DFT results

## (001)-oriented polar orthorhombic Hf₀.₅Zr₀.₅O₂ (space group Pca2_1) between short-circuited (110)-oriented molybdenum electrodes, 8 cation planes thick, ordered alloy, bcc Mo strained to fit the film, abrupt single-domain model, polarization counted from cubic fluorite, with Nb in place of the metal of the electrode's first plane at its top interface, at the top electrode
LDA on r²SCAN+rVV10 geometries results
remark: the same calculation in r2SCAN+rVV10 missed its lab check; includes any change in the interface's bonding
change in the electron barrier on polarization switching (pointing away from the electrode minus toward it): -0.15 eV